Q: What does optB88-vdW give for a neutral antimony vacancy (V$_{Sb}$) (site 1 of 3) in Sr$_2$AgCu$_3$Sb$_4$ (space group P$\bar{4}$m2) (30-atom cell, from the pure elements) (remark: doubtful: it includes the strain energy of another functional's geometry)?
A: The ΔE$_f$ is 0.1 eV.

Q: What does BLYP give for V substituting for Nb (next to 2 Mo, 4 Nb and 8 Ti) in Ti5Nb5Mo2 (space group C2/m) (20% V)?
A: The density of states within about 0.4 eV of the Fermi energy is 1.468 states/eV per atom.

Q: What does HSE06 give for the (11-20) surface of Au4In3Sb3 (space group P3m1) (4.6 Å film)?
A: The theoretical energy band gap is 0.0 eV.

Task: estimate the PBEsol result for HfCoPt$_2$ (space group P4/mmm).
Answer: unit-cell parameter a 3.863 Å and cell length c 3.922 Å

Task: estimate the r2SCAN result for the (110) surface of V5Cr3 (space group P4/mmm) (8.2 Å film).
Answer: work function 4.8 eV

Q: What does r2SCAN give for a neutral cadmium vacancy (V$_{Cd}$) (next to 4 Se) in Cd$_2$Zn$_3$SSe$_4$ (space group R3m) (30-atom cell)?
A: The avg. 1NN radial relaxation around the defect (+ outward, − inward) is -0.242 Å and the max. displacement of host atoms is 0.280 Å.

Q: What does MS-B86bl give for substitutional lead on the aluminum site (Pb$_{Al}$) in RhCuAl$_2$ (space group Fm$\bar{3}$m) (1 in 16)?
A: The density of states within about 0.4 eV of the Fermi energy is 0.366 states/eV per atom.

Task: estimate the HSE06 result for a neutral nickel vacancy (V$_{Ni}$) (next to 5 Ge, 4 Ni and 4 Pd) in Pd$_3$Ni$_5$Ge$_4$ (space group Pm) (24-atom cell).
Answer: density of states within about 0.4 eV of the Fermi energy 0.342 states/eV per atom

Task: estimate the PBEsol result for substitutional iodine on the selenium site (I$_{Se}$) in Hg$_4$SSe$_2$Te (space group Pmm2) (1 in 8).
Answer: ΔE$_{sub}$ 0.0 eV

Q: What does BEEF-vdW give for CoAl$_3$(0001) surface (space group P6$_3$/mmc) (7.5 Å film)?
A: The E$_{surf}$ is 1.7 J/m2.

Task: estimate the BEEF-vdW result for a (10-10) film of Mn3Sn (about 9 Å thick, with Pb for the outermost Sn).
Answer: density of states within about 0.2 eV of the Fermi energy 1.224 states/eV per atom, spin polarization P close to the Fermi level 25.57 % and largest atomic spin magnetic moment 2.209 μB

Task: estimate the PBEsol result for La$_2$Pt$_3$NiIn$_2$(11$\bar{2}$0) surface (space group P3m1) (6.9 Å film).
Answer: E$_{surf}$ 1.2 J/m2

Q: What does LDA+U give for substitutional iron on the platinum site (Fe$_{Pt}$) in SnPtO$_4$ (space group I4$_1$md) (25% Fe) (remark: doubtful: the moment doesn't fit the electron count, so bands are partly filled on this k-mesh)?
A: The total spin moment m$_s$ of the cell is 4.753 μB and the largest atomic spin magnetic moment is 4.146 μB.

Task: estimate the HSE06 result for the (010) surface of WTi3O8 (space group Immm) (9.8 Å film) (remark: doubtful).
Answer: work function 4.9 eV

Task: estimate the LAK result for substitutional chlorine on the selenium site (Cl$_{Se}$) (next to 1 Mg, 3 Pb and 2 Sn) in MgPb$_2$SnSe$_4$ (space group P$\bar{1}$) (1 in 16) (remark: doubtful: it includes the strain energy of another functional's geometry).
Answer: ΔE$_{sub}$ -0.4 eV

Q: What does r2SCAN give for Hf2Pt2AlSb (space group I-42d)?
A: The unit-cell parameter a is 6.267 Å, the cell length c is 12.53 Å, the ρ is 12.09 g/cm^3, the ⟨d$_{NN}$⟩ is 2.667 Å and the min. internuclear distance is 2.643 Å.

Task: estimate the PBEsol result for Mg3InO (space group Pm-3m).
Answer: cell volume per atom 16 Å³/atom

Q: What does MS1 give for IrPd$_2$AgO$_6$ (space group R3)?
A: The cell volume per atom is 12 Å³/atom.

Task: estimate the r2SCAN result for a neutral native carbon interstitial (C$_{i}$) in HfTi$_3$C$_2$ (space group P6$_3$/mmc) (48-atom cell) (remark: doubtful: the cells may differ in a second way, such as a distortion that only some of them made, so their differences needn't come from the stated change).
Answer: density of states within about 0.4 eV of the Fermi energy 0.536 states/eV per atom

Task: estimate the r2SCAN result for AgCdGaTeSe2 (space group Cc).
Answer: enthalpy of formation -0.5 eV atom⁻¹

Q: What does rVV10 give for a sheet of TaW2SnS8 (space group Cm) (2 layers)?
A: The work function is 6.0 eV.

Q: What does r2SCAN give for Hf$_2$RuZn(110) surface (space group P4/mmm) (11.4 Å film)?
A: The work function is 4.3 eV.

Q: What does LDA give for YNi$_2$Ga (space group P6$_3$/mmc)?
A: The density of states within about 0.2 eV of the Fermi energy is 0.565 states/eV per atom.

Q: What does PBEsol give for LaPtPdIn(11$\bar{2}$0) surface (space group P$\bar{6}$m2) (9.2 Å film)?
A: The density of states within about 0.2 eV of the Fermi energy is 0.550 states/eV per atom.